{"compound": "Fe4ZrB", "space_group": "P6/mmm", "method": "r²SCAN", "colour parameter L*": 80, "color coordinate a*": 1, "b* coordinate in CIELAB colour space": 3, "metric chroma C*_ab": 3}
{"compound": "Tl8RhLa2", "space_group": "P4/mmm", "method": "r²SCAN", "colour parameter L*": 84, "color coordinate a*": 1, "b* coordinate in CIELAB colour space": 7, "metric chroma C*_ab": 7}